With ωB97M-V/SMD//B3LYP-D4, we obtain for the second transition state in the aqueous cleavage of the Si-Sb bond of SiF3-SbH2 (a cluster model of antimony-doped silicon) by F⁻ (3 further explicit waters, etchant at 1 mol/L, associative path; at this point: Si-O forms) a WBI(Si–Sb_leaving) of 0.86, an IAO charge on the central Si atom of 1.69 e, an IAO charge q(Sb) of the leaving atom of 0.04 e and a WBI(Si–O, forming) of 0.09.